First-principles data

Hf (space group P63/mmc), Cu migration by the interstitial mechanism; DFT (r2SCAN); μ(Cu) at the transition state 0.0 μB; relaxation volume ΔV_rel at the transition state 18.0 Å³; shortest Cu-Hf interatomic distance at the saddle point 2.32 Å